{"formula": "BeHg3Mg2Te6", "sg": "P3m1", "xc": "PET-OMat-S (machine-learned potential)", "volume [Å³/atom]": 33.8}
{"formula": "O8V2W", "sg": "Cm", "xc": "PBEsol", "volume [Å³/atom]": 12.8}
{"formula": "MgZn4Se4Te", "sg": "Cm", "xc": "HSE06", "volume [Å³/atom]": 24.9}
{"formula": "Cd2S3Se2Zn3", "sg": "R3m", "xc": "Stillinger-Weber (force field)", "volume [Å³/atom]": 22.8}